Crystal; Functional; Remark; Result
single adatom of Ru on the Cu(111) substrate capped with one pseudomorphic Zn layer; r2SCAN+rVV10; "functionals disagree on its spin; the added element's arrangement is assumed"; "shortest interatomic distance to Zn at the top of the lowest hopping barrier 2.41 angstrom; height above the topmost atom of the clean surface at the saddle point of the lowest-barrier hop 1.74 angstrom; Bader charge at the saddle point of the lowest-barrier hop -0.19 e; unsigned Hirshfeld spin moment of the adatom in the transition state for the easiest hop 1.86 Bohr magnetons"
isolated Al adatom on Al(111) with 0.25 ML of Zn substituted into the surface layer; r2SCAN+rVV10; the added element's arrangement is assumed; "d_min(adatom–Zn) at the lowest-energy adsorption site 2.51 angstrom; adsorption height at the most stable site, measured from the clean surface's topmost atom 1.81 angstrom; size of the adatom's Hirshfeld spin moment at its lowest-energy binding site 0.00 Bohr magnetons"
single Cu adatom on Zn-substituted W(110) (Zn in 1/4 of the top layer); r2SCAN+rVV10; the added element's arrangement is assumed; "shortest interatomic distance to Zn at the top of the lowest hopping barrier 2.34 angstrom; height above the topmost atom of the clean surface at the saddle point of the lowest-barrier hop 1.66 angstrom; Bader charge at the saddle point of the lowest-barrier hop -0.15 e; unsigned Hirshfeld spin moment of the adatom in the transition state for the easiest hop 0.00 Bohr magnetons"